First-principles data

- AsC2PbV4 (P-6m2): r2SCAN-L density of states within about 0.2 eV of the Fermi level 0.738 states/eV per atom